Formula  Space group  System  Method  Theoretical band gap [eV]
Ru-Rh compound RuRh7  Fm-3m, #225  in the RuPt7 lattice  HSE06  0.0
magnesium cadmium selenide (MgCdSe2)  P-4m2, #115  -  HSE06  2.5